DFT results

LaAuOSe [P4/nmm]
functional: r²SCAN
crystallographic density D_x: 9.006 g/cc
⟨d_NN⟩: 2.596 Å
a-axis length: 4.117 Å
c-axis length: 9.374 Å
average Au-site bond length (8 nearest neighbors): 2.855 Å

BaZnCu₂P₂ [P3̄m1]
functional: r²SCAN
crystallographic density D_x: 6.033 g/cc
⟨d_NN⟩: 2.567 Å
a-axis length: 4.059 Å
c-axis length: 7.558 Å
average Zn-site bond length (12 nearest neighbors): 2.704 Å

K₆O₂S [P3̄1m]
functional: HSE06
crystallographic density D_x: 1.786 g/cc
⟨d_NN⟩: 2.673 Å
a-axis length: 6.943 Å
c-axis length: 6.651 Å
average S-site bond length (6 nearest neighbors): 3.210 Å

Pt₄Al₃GaGe₄ [P4̄3m]
functional: r²SCAN
crystallographic density D_x: 9.681 g/cc
⟨d_NN⟩: 2.561 Å
a-axis length: 5.939 Å
average nearest-neighbor distance around Ga (CN = 4): 2.605 Å
average nearest-neighbor distance around Al (CN = 4): 2.561 Å

TaRuIrCu [Pmmm]
functional: r²SCAN
crystallographic density D_x: 15.78 g/cc
⟨d_NN⟩: 2.665 Å
a-axis length: 3.597 Å
unit-cell edge length b: 3.933 Å
c-axis length: 4.002 Å
average Cu-site bond length (12 nearest neighbors): 2.720 Å

BaRuTe [P6̄m2]
functional: r²SCAN
crystallographic density D_x: 6.973 g/cc
⟨d_NN⟩: 2.926 Å
a-axis length: 4.485 Å
c-axis length: 5.004 Å
average Ru-site bond length (3 nearest neighbors): 2.589 Å

Li₂Na₂HfTe₄ [C222]
functional: r²SCAN
crystallographic density D_x: 2.590 g/cc
⟨d_NN⟩: 2.741 Å
a-axis length: 7.643 Å
unit-cell edge length b: 16.14 Å
c-axis length: 7.785 Å
average Li-site bond length (14 nearest neighbors): 4.634 Å

Sb₄TeSe₅ [Cm]
functional: r2SCAN+D3(BJ)
crystallographic density D_x: 5.962 g/cc
⟨d_NN⟩: 2.830 Å
a-axis length: 19.78 Å
unit-cell edge length b: 4.068 Å
c-axis length: 7.041 Å
cell angle beta (conventional cell): 96.96 degrees